| Crystal | Space group | System | Method | Remark | Result |
|---|---|---|---|---|---|
| Ti2Au2C | R-3m, #166 | - | DFT (LDA) | - | average DOS within approximately ±0.2 eV of the Fermi level 0.464 states/eV per atom |
| Ti3WRu2 | P4/mmm, #123 | (110) face, 8.7 Å thin film | optB86b-vdW | doubtful: it includes the strain energy of another functional's geometry | surface energy σ 2.92 J/m^2 |
| RuFe2Al3 | P4/mmm, #123 | (110) face, 8.2 Å thin film | HISS | doubtful: the cells may be in different spin or electronic states, so their differences needn't come from the stated change | average DOS within approximately ±0.2 eV of the Fermi level 0.246 states/eV per atom; degree of spin polarisation around E_F 31.02 %; largest on-site spin moment 3.059 μB |
| NiGaSi2O6 | R3, #146 | - | DFT-PBEsol | - | total magnetic moment per atom 0.11 Bohr magnetons per atom |
| TaMnFeSn | F-43m, #216 | neutral Fe_Sn, calculated in a cell of 32 atoms | DFT-r2SCAN | - | mean outward relaxation of the nearest neighbours around the defect -0.157 angstrom; greatest distance moved by any host atom 0.186 angstrom |
| MgAgCuIn | F-43m, #216 | - | DFT (LDA) | - | average DOS within approximately ±0.2 eV of the Fermi level 0.210 states/eV per atom; ⟨v_F⟩ 13.59 10⁵ m/s |
| W3Mo2S7Se3 | Cm | N substituting for S (site 5 of 7), 1 in 14 | OFR2 | doubtful: it includes the strain energy of another functional's geometry | substitutional energy 1.38 eV |
| ZrV2B2 | I4/mmm, #139 | (100) face, 8.5 Å thin film | mBEEF | - | average DOS within approximately ±0.2 eV of the Fermi level 0.810 states/eV per atom |
| Ba2V3O9 | P21, #4 | W_V (site 2 of 3), 1 of 6 replaced | DFT-PBEsol | - | total magnetic moment per cell 3 μB; largest on-site spin moment 1.123 μB |
| BaPtMnGa | Cm, #8 | - | DFT-r2SCAN | - | average volume per atom 24.9 Å³ per atom |
| MgCoAs | Pnma, #62 | (010) face, 7.9 Å thin film | PET-OMat-S (machine-learned potential) | - | surface energy σ 1.02 J/m^2 |
| InGa3As2Sb2 | P-4m2 | - | DFT-HSE06 | - | calculated E_gap 0.46 eV |